gaseous Pd(CO)3, name: tricarbonylpalladium; ωB97X-D3(BJ); distance between the central Pd atom and a coordinating C atom 1.987 Å; θ_C-Pd-C 120 degrees
gaseous PdMe2(tmeda), tmeda: tetramethylethylenediamine; PBE0-D3(BJ); coordination bond length Pd-C, central atom to ligand 2.015 Å; coordination bond length Pd-N, central atom to ligand 2.245 Å; intrinsic atomic orbital (IAO) charge of the central Pd atom 0.42 e; central-atom Pd charge from Bader charge analysis 0.33 e
gaseous PdCp2; PBE0-D3(BJ) (remark: a ground state's spin is unsure); coordination bond length Pd-C, central atom to ligand 2.363 Å; intrinsic atomic orbital (IAO) charge of the central Pd atom 0.84 e; central-atom Pd charge from Bader charge analysis 0.51 e